Computed values

The (11-20) surface plane of EuAl2Ge2 (P-3m1, no. 164) (thickness t = 8.4 Å) was studied in HSE12, where its net magnetic moment μ equals 1.40 μ_B/atom. A (100)-oriented slab of Pt4NiCu5 (thickness ≈ 13 Å, indices referred to the ordered cell, Ag substituted for the outermost Cu) was studied in r2SCAN meta-GGA, where its net magnetic moment μ equals 0.16 μ_B/atom. Within MS0, NpO2F2 (R-3m, no. 166) is found to have a net magnetic moment μ of 0.20 μ_B/atom. Within DFT (PBEsol), the (1 1 0) surface plane of TaMnFeSn (F-43m, no. 216) (thickness t = 12.9 Å) is found to have a net magnetic moment μ of 0.33 μ_B/atom. The (1 1 0) surface plane of Fe5Pt3PdNi (P4mm, no. 99) (thickness t = 7.5 Å) was studied in r2SCAN meta-GGA, where its net magnetic moment μ equals 1.82 μ_B/atom. The (1 0 1) surface plane of Mn3Fe4 (I4/mmm, no. 139) (thickness t = 8.2 Å) was studied in r2SCAN+rVV10 (remark: doubtful: the cells may differ in a second way, such as a distortion that only some of them made, so their differences needn't come from the stated change), where its net magnetic moment μ equals 3.27 μ_B/atom. Within r2SCAN+rVV10, the (1 0 0) surface plane of MnZn2N3 (Cmc21, no. 36) (thickness t = 14.1 Å) (remark: not the ground state) is found to have a net magnetic moment μ of 0.33 μ_B/atom. Ti2Cu3 (I4/mmm) was studied in HISS, where its net magnetic moment μ equals 0.43 μ_B/atom. The (110) surface of FeRhCoGa (F-43m) (8.2 Å film) was studied in DFT (PBEsol), where its net magnetic moment μ equals 1.14 μ_B/atom. Within BEEF-vdW, a (110)-oriented slab of MnFeAl2 (thickness: approx. 8 Å) is found to have a net magnetic moment μ of 0.93 μ_B/atom. The (1 1 0) surface plane of MnCu2In (Fm-3m, no. 225) (thickness t = 8.6 Å) was studied in DFT (PBEsol), where its net magnetic moment μ equals 0.96 μ_B/atom. Within PBEsol+SOC, Sr2CrNbO6 (Fm-3m, no. 225) (remark: not the ground state) is found to have a net magnetic moment μ of 0.30 μ_B/atom. Within DFT (PBEsol), the (0 0 1) surface plane of Co8Al (I4/mmm, no. 139) (thickness t = 3.5 Å) is found to have a net magnetic moment μ of 1.51 μ_B/atom. Within r2SCAN+rVV10, PdFeTe2 (P-3m1, no. 164) is found to have a net magnetic moment μ of 0.74 μ_B/atom. The (1 0 0) surface plane of Fe2Pd3Ni (C2/m, no. 12) (thickness t = 15.8 Å) was studied in BEEF-vdW, where its net magnetic moment μ equals 1.31 μ_B/atom. A free-standing 2D crystal of Li2IrCl6 (R-3, no. 148) (2L) was studied in optB86b-vdW (remark: doubtful: the smearing may have much effect on the result), where its net magnetic moment μ equals 0.12 μ_B/atom.